First-principles data

## B₅PAs₃Sb in R3m, V_B[0] defect (next to 1 As and 3 Sb), 40-atom cell
DFT-r2SCAN results
average nearest-neighbor outward relaxation at the defect site: -0.045 angstrom
maximum change in position of a host atom: 0.070 angstrom

## NiFe₂Hf₃ in P4/mmm, Ni_Fe[0] defect, 24-atom cell
DFT-r2SCAN results
average nearest-neighbor outward relaxation at the defect site: 0.004 angstrom
maximum change in position of a host atom: 0.117 angstrom

## AlTi₄C₂S in P6̄m2, V_Ti[0] defect (site 1 of 2), 32-atom cell
DFT-r2SCAN results
average nearest-neighbor outward relaxation at the defect site: 0.088 angstrom
maximum change in position of a host atom: 0.089 angstrom

## Ir₆WNb in P6̄m2, V_Ir[0] defect (site 1 of 2), 24-atom cell
DFT-r2SCAN results
average nearest-neighbor outward relaxation at the defect site: -0.023 angstrom
maximum change in position of a host atom: 0.085 angstrom

## C14 Laves phase BaNa₂, V_Na[0] defect (site 1 of 2), 36-atom cell
DFT-r2SCAN results
average nearest-neighbor outward relaxation at the defect site: -0.075 angstrom
maximum change in position of a host atom: 0.075 angstrom

## TiCuGeSi in P4/nmm, neutral Si vacancy, 32-atom cell
DFT-r2SCAN results
average nearest-neighbor outward relaxation at the defect site: 0.028 angstrom
maximum change in position of a host atom: 0.077 angstrom

## Hg3Zn2Se5 in Cm, neutral Hg vacancy (site 1 of 3), 30-atom cell
DFT-r2SCAN results
average nearest-neighbor outward relaxation at the defect site: -0.255 angstrom
maximum change in position of a host atom: 0.306 angstrom

## TiSn4Se10 in P-3m1, neutral Sn vacancy (site 1 of 2), 45-atom cell
r2SCAN+D3(BJ) results
remark: doubtful: the cell's symmetry or starting geometry may have kept it from a lower structure
average nearest-neighbor outward relaxation at the defect site: -0.045 angstrom
maximum change in position of a host atom: 0.862 angstrom